Simulation summary

Calculations on Zr6CoPd2 (space group I4/mcm) with r²SCAN yield a largest atomic magnetic moment of 0.81 Bohr magnetons, a J_s of 0.00 T, a magnitude of the spin polarisation of the Fermi-level density of states of 0.0 % and a lowest energy among non-FM spin configurations, referenced to FM of -6.2 meV per magnetic atom.
With GGA-PBE, we obtain for CsLi4Cl5 (space group P2/m) a theoretical E_gap of 4.74 eV.